Computed values

Q: What does DFT-r2SCAN give for SrPt6Al12 [R-3m, no. 166]?
A: The ΔEf is -0.89 eV per atom.

Task: estimate the r2SCAN+rVV10 result for K3GeSe3 [C2/m, no. 12].
Answer: mean atoms-in-molecules (AIM) charge on K 0.81 e, mean atoms-in-molecules (AIM) charge on Ge 0.78 e and mean atoms-in-molecules (AIM) charge on Se -1.06 e

Task: estimate the r2SCAN shifted to the HSE06 gap result for Y3SbO3 [C2/m, no. 12].
Answer: n∞ 2.80, high-frequency relative permittivity 7.84, refractive index at a wavelength of 589 nm 2.96, zero-frequency electronic birefringence Δn(0) 0.547, refractive-index anisotropy at 589 nm 0.335 and direct absorption edge (α = 1 μm⁻¹) 1.66 eV

Task: estimate the DFT-r2SCAN result for Hf2ZrB6 [P6/mmm].
Answer: DOS at EF with SOC 0.09 per eV per atom and binding energy per atom relative to free atoms (SOC included) 7.15 eV per atom